orthorhombic In₈P₇As [#42] / PBEsol / formation energy -0.20 eV per atom